| Formula | Symmetry | System | Functional | Remark | Result |
|---|---|---|---|---|---|
| ZrSn2Se6 | - | Sb substituting for Se in a sheet, 1 in 24 | MS1 | doubtful | electron work function 5.38 eV |
| MgAl<sub>2</sub>TiO<sub>6</sub> | R3, No. 146 | H incorporated on the O sublattice (site 1 of 2), substitution level 1/24 | RS-DDH | - | calculated width of the largest electronic gap close to E<sub>F</sub> 3.074 eV; calculated HOMO-LUMO gap 3.018 eV; net magnetic moment of the simulation cell (spin only) 1 μB; highest spin moment of any atom 0.726 μB |
| NdP<sub>5</sub> | P2<sub>1</sub>/m, No. 11 | - | N12 | - | magnetization M 0.53 μB/atom |
| Mo<sub>2</sub>Ir<sub>3</sub>B<sub>5</sub> | Imm2, No. 44 | neutral C interstitial, relative to the pure elements, supercell of 50 atoms | rev-vdW-DF2 | doubtful: it includes the strain energy of another functional's geometry | defect formation enthalpy ΔH<sub>f</sub> 3.41 eV |